First-principles data

missing O atom with S added, near the boundary of amorphous SiO2 on amorphous InGaZnO4 (model 2) (a-InGaZnO4 side of interface 2, d = 1.3 Å) was studied in TASK (remark: one site in one model; the glass itself may hold the carrier; includes a wider rearrangement of the stack; its depth differs with its charge; the same calculation in HSE06 missed its lab check), where its transition level above valence band of amorphous InGaZnO4 (+2/0) equals 0.93 eV.
Within r2SCAN, an O vacancy with extra SH, near the a-Al2O3/a-InGaZnO4 interface (a-Al2O3 side of interface 1, d = 0.6 Å) (remark: one site in one model; the glass itself may hold the carrier; the passivant doesn't stay bonded at the defect; includes a wider rearrangement of the stack; the same calculation in HSE06 missed its lab check) is found to have a transition level above valence band of amorphous InGaZnO4 (+3/+1) of 0.87 eV.